We ran r2SCAN+rVV10 on AlN:La (layered hexagonal, planarity enforced, 8.33% of all cation sites, alternate (0001) planes doped) (Al44La4N48 cell at its equilibrium lattice parameters) (remark: not checked against measurements) and found that its a-axis lattice constant is 3.406 Å and its unit-cell dimension along the c axis is 4.233 Å.

We ran r2SCAN+rVV10 on rev-vdW-DF2 geometries on an ordered monolayer of the thiol C12H26S (R-SH → RS* + ½ H2, R = dodecyl) on bare Ir(111) surface (5.24 molecules/nm², 1 per cell) (remark: not checked against measurements) and found that its substrate work function before coating is 5.64 eV.

When an isolated slab with 6 metal-atom layers built from bulk ferroelectric Pca21 Hf0.5Zr0.5O2 in the (100) orientation (in-plane cell relaxed, areas from the as-cut cell, no adsorbates, polar axis along [001], Hf and Zr on alternating planes, faces identified by the as-cut polarization) is calculated with r2SCAN+rVV10 (remark: not checked against measurements), the E(parent bulk) − E(monoclinic P21/c bulk) is 38.7 meV per cation.

We ran HSE06 + Boltzmann transport with a constant mean free path on TiNiSi-type LaPtSn (r²SCAN meta-GGA geometry, axes labelled c, a, b from longest to shortest) (remark: not checked against measurements) and found that its orbital magnetoresistance with the field perpendicular to the current (three-axis average, field × mean free path = 100 T nm) is 2.4 %, its orbital magnetoresistance with the field perpendicular to the current (three-axis average, field × mean free path = 1000 T nm) is 49 %, its ordinary (orbital) longitudinal magnetoresistance averaged over three axes at a field–mean-free-path product of 100 T nm is 1.2 % and its ordinary (orbital) longitudinal magnetoresistance averaged over three axes at a field–mean-free-path product of 1000 T nm is 23 %.

When the reaction Rh(acac)(cod)* → Rh(cyclo[CH2CH2CHCHCH2CHCHCH])(acac)* + H* on Rh(211) (acac: acetylacetonate, cod: 1,5-cyclooctadiene) is calculated with rev-vdW-DF2, the r(C···H) of the scissile bond in the transition structure is 1.47 Å, the absolute value of the transition-state imaginary frequency, frozen slab is 771 1/cm, the total net Bader charge of the adsorbed species in the TS geometry is -0.40 e and the ZPE(TS) − ZPE(reactant state) is -0.19 eV.

We ran LAK on r2SCAN geometries on an O atom (bonded to 1 In and 2 Ga at 1.81 to 2.13 Å) in a-In–Ga–Zn–O with cation ratio In:Ga:Zn = 2:2:1 (quenched sample no. 6, free of defects) (remark: such values missed their lab check; a learned potential made the glass) and found that its oxygen-17 quadrupolar coupling C_Q is 4.99 MHz.

When bis(ethylcyclopentadienyl)ruthenium adsorbed on a full inhibitor layer of benzenethiol (bound by PhSH → C6H5S* + ½ H2; 2.8 per nm²), less one molecule per cell, on bare TiN(100) (1.78 nm² cell) is calculated with transition-state theory on rev-vdW-DF2//r2SCAN+rVV10 (remark: not checked against measurements; its electronic state is in doubt; with estimated vibrations), the activation energy for molecular desorption from the Arrhenius equation at 250 °C is 0.67 eV, the log10 of the first-order rate constant for molecular desorption in s⁻¹ at 150 °C is 10.2, the log10 of the first-order rate constant for molecular desorption in s⁻¹ at 250 °C is 11.8 and the log10 of the first-order rate constant for molecular desorption in s⁻¹ at 350 °C is 12.8.

We ran DFT (r2SCAN) on a Ga dangling bond (backed by three N) with added H near the interface of SiO2 on the polar faces of Al0.25Ga0.75N (Al0.25Ga0.75N side of interface 1 with SiO2 (Al0.25Ga0.75N(0001), metal polarity), distance 0.5 Å) (remark: one site in one model; a lower structure may be missing; not checked against measurements) and found that its binding energy (positive if bound) relative to interstitial H 4.8 Å into the Al0.25Ga0.75N (Fermi level at mid-gap of Al0.25Ga0.75N) is 1.00 eV and its binding energy (positive if bound) relative to interstitial H 4.8 Å into the Al0.25Ga0.75N (Fermi level at the CBM of Al0.25Ga0.75N) is 2.34 eV.

When the formation of the HfI⁺/I⁻ ion pair in electron collisions with free HfI2 molecules is calculated with r2SCAN-D4//ωB97X-D3(BJ) (remark: not checked against measurements), the thermodynamic threshold (T = 0 K) is 7.60 eV.

When the gas-phase dissociative ionization e⁻ + GeMe2(CF3) → GeMe2 + CF3⁺ + 2 e⁻ is calculated with ωB97M-V//ωB97X-D3(BJ) (remark: not checked against measurements; a structure keeps a stray imaginary mode), the thermodynamic threshold (T = 0 K) is 11.04 eV.

We ran HISS on the point defect P_O in MgO (space group Fm-3m) (net magnetization 1 μB (q = 0), 0 μB (q = -1)) (remark: such values missed their lab check) and found that its reorganization energy in charge state 0, from the optimized geometry of charge state -1 is 1.13 eV, its S (q = 0, from the q = -1 geometry) is 17, its effective vibrational energy ħΩ of the charge 0 state along the 0/-1 configuration coordinate is 58 meV, its reorganization energy in charge state -1, from the optimized geometry of charge state 0 is 1.16 eV, its S (q = -1, from the q = 0 geometry) is 17 and its effective vibrational energy ħΩ of the charge -1 state along the 0/-1 configuration coordinate is 59 meV.

We ran HSE06 on r2SCAN geometries on a Zn atom (bonded to 5 O at 1.93 to 2.16 Å) in a-In–Ga–Zn–O with cation ratio In:Ga:Zn = 1:3:2 (quenched sample no. 2, free of defects) (remark: such values missed their lab check; a learned potential made the glass) and found that its nuclear quadrupole coupling constant C_Q of ⁶⁷Zn is 9.1 MHz.

We ran rev-vdW-DF2 on the reaction Al(Me-amd)* → Al* + Me-amd* on Ru(10-11) (Me-amd: N,N'-dimethylacetamidinate) (remark: this method puts whole depositions too far uphill) and found that its reaction energy with each species adsorbed separately is -0.17 eV.

We ran transition-state theory with Eckart tunneling on PW6B95-D3(BJ)//ωB97X-D3(BJ) on the gas-phase protolysis AlH(CH3)2 + HI → AlH(CH3)I + CH4 (remark: the same calculation in ωB97M-V missed its lab check on rates) and found that its log10 of the high-pressure-limit rate constant (cm³ molecule⁻¹ s⁻¹) at 100 °C is -13.7, its log10 of the high-pressure-limit rate constant (cm³ molecule⁻¹ s⁻¹) at 200 °C is -13.5, its log10 of the high-pressure-limit rate constant (cm³ molecule⁻¹ s⁻¹) at 300 °C is -13.3 and its log10 of the high-pressure-limit rate constant (cm³ molecule⁻¹ s⁻¹) at 400 °C is -13.2.

When CdTe (space group F-43m) (sheared along [11-2] on (111), cell otherwise free to relax) is calculated with DFT (r2SCAN) (remark: this method missed its lab check; another distortion may set in much earlier), the theoretical shear strength at the first true-stress peak is 2.08 GPa and the theoretical shear strength normalised by the shear modulus is 0.198.

When tetragonal (P42/nmc) HfO2 with Ce on 6.25% of the cation sites (clamped to the polar phase's (001) plane at -1% biaxial strain, in its own lowest orientation, one quasi-random Hf30Ce2O64 cell) is calculated with r2SCAN+rVV10 (remark: not checked against measurements), the average high-frequency dielectric constant ε∞ is 4.92.